rev-vdW-DF2 gives the reaction cyclo[C(CH2CH3)CH2CH2CHCH]* → EtCpH* + H* on Ru(10-11) (EtCpH: 1-ethylcyclopentadiene) (remark: this method missed its lab check) an activation energy from the adsorbed reactant of 0.12 eV.

r2SCAN+rVV10//rev-vdW-DF2 gives the reaction Rh(acac)(CO)2* → Rh(CH3C(O)CHC(CH2)O)(CO)2* + H* on Rh(111) precovered with 23.5 B per nm² (1.57 nm² cell, acac: acetylacetonate) (remark: the same calculation in rev-vdW-DF2 missed its lab check on clean surfaces' barriers; the surface itself rearranges; the layer has a lower arrangement that the search missed; the barrier may be too high, as the path starts above the reactants' lowest state; the search may have missed a lower arrangement of the layer; the slab's lower magnetic state isn't used) an activation energy from the adsorbed reactant of 2.41 eV.

r2SCAN+rVV10//rev-vdW-DF2 predicts that CH2NH* dissociation to CH2N* + H* on the CoSi(100) surface exposing both Co and Si (remark: the same calculation in rev-vdW-DF2 missed its lab check; the slab's lower magnetic state isn't used) has an activation energy from the adsorbed reactant of 1.52 eV and an energy of the activated complex relative to the reactant in the gas phase of -0.73 eV.

rev-vdW-DF2 predicts that decomposition of adsorbed HCOOH to adsorbed HCO and adsorbed OH on Mo(110) with 10.7 preadsorbed O atoms per nm² (in-plane cell area 1.12 nm²) (remark: this method missed its lab check on clean surfaces' barriers; the layer rearranges into a lower form than its reference; the layer has a lower arrangement that the search missed; the barrier may be far too high, as the path may not begin at the reactant's lowest pose; counts from the reactant's rearranged layer; the top may be too high, as its layer is in a higher form than the reactant's) has an activation energy from the adsorbed reactant of 0.81 eV.

RPBE//rev-vdW-DF2 predicts that RhH(PF3)* dissociation to Rh(PF3)* + H* on the RhAl(110) surface exposing both Al and Rh has an activation energy from the adsorbed reactant of 0.25 eV.

rev-vdW-DF2 predicts that the dissociation of adsorbed CH3CHCH2 into adsorbed CH2CHCH2 and H on Ni(111) (remark: this method missed its lab check) has an activation energy from the adsorbed reactant of 0.47 eV and an energy of the activated complex relative to the reactant in the gas phase of -0.64 eV.

rev-vdW-DF2 predicts that SiCl3N(CH3)2 dissociation into N(CH3)2 and SiCl3 on the Si-terminated (011) surface of MnP-type RhSi (lattice axes b < a < c) (remark: this method missed its lab check; further bonds break past the saddle) has an activation energy from the adsorbed reactant of 0.46 eV and an energy of the activated complex relative to the reactant in the gas phase of -0.55 eV.

rev-vdW-DF2 gives SiBr2Cl2* → SiBrCl2* + Br* on Si-terminated TiSi(210) (b < c < a) (remark: this method missed its lab check; the saddle is mainly another motion than the bond's breaking) an activation energy from the adsorbed reactant of 0.18 eV and an energy of the activated complex relative to the reactant in the gas phase of -0.54 eV.